With HSE06, we obtain for triclinic C<sub>28</sub>H<sub>26</sub>CuN<sub>4</sub>O<sub>10</sub> in P-1, triclinic a calculated least direct gap of 3.91 eV.
With r²SCAN+rVV10, we obtain for monoclinic C<sub>2</sub>H<sub>10</sub>Co<sub>2</sub>F<sub>4</sub>N<sub>2</sub>O<sub>6</sub>P<sub>2</sub> in C2/c, monoclinic an electrons per atom (filled shells, C 2p) of 2.8, a band centre from the valence band top (filled shells, C 2p) of -6.78 eV, an electrons per atom (filled shells, P 3p) of 1.0, a band centre from the valence band top (filled shells, P 3p) of -7.19 eV, an electrons per atom (filled shells, O 2p) of 5.1 and a band centre from the valence band top (filled shells, O 2p) of -4.86 eV.
Calculations on monoclinic Na<sub>2</sub>Pb<sub>3</sub>Te<sub>4</sub> in C2/m, monoclinic with r²SCAN+rVV10 yield an energy above hull of 81 meV/atom, a cohesive energy of 3.01 eV/atom, a density of 5.81 g/cm³ and a formation energy with spin-orbit coupling of -0.552 eV/atom.
With r2SCAN, we obtain for tetragonal Y<sub>2</sub>CoIr<sub>3</sub>P<sub>4</sub> in P-4m2, tetragonal a states at Fermi level with spin-orbit coupling of 0.43 per eV per atom and a cohesive energy with spin-orbit coupling of 5.59 eV/atom.
Calculations on KHgSbS3 in C2/c with r²SCAN+rVV10 yield a distance to the next valence band of 0.02 eV.
With r²SCAN+rVV10, we obtain for rhombohedral K<sub>4</sub>Y<sub>3</sub>PuSe<sub>8</sub> in R-3m, rhombohedral an electrons per atom (filled shells, K 3p) of 6.0, a band centre from the valence band top (filled shells, K 3p) of -13.98 eV, an electrons per atom (filled shells, Y 4d) of 1.7, an electrons per atom (filled shells, Pu 6d) of 2.1, an electrons per atom (filled shells, Pu 5f) of 5.3 and a band centre from the valence band top (filled shells, Pu 5f) of -0.56 eV.
Calculations on orthorhombic AlPSe<sub>2</sub>S<sub>2</sub> in P222, orthorhombic with r²SCAN+rVV10 yield an elastic constant (C44) of 2.7 GPa, an elastic constant (C55) of 8.0 GPa and an elastic constant (C66) of 0.3 GPa.
Calculations on cubic YScAgAl in F-43m, cubic with r2SCAN yield an energy of formation of -0.4 eV per atom.